Computed values

Within r2SCAN meta-GGA, Y(CH3ON)2(HCO2)3 (C2) is found to have a mean on site force constant (N) of 902 N/m, a mean on site force constant (H) of 239 N/m, a mean on site force constant (Y) of 228 N/m, a mean on site force constant (C) of 940 N/m and a mean on site force constant (O) of 427 N/m.